At the PBEsol level, Mg2Ir6B [Fm-3m] shows an enthalpy of formation of -0.23 eV/atom. At the r2SCAN+U level, AlCrO$_{3}$ [C2/c, no. 15] shows an enthalpy of formation of -2.79 eV/atom.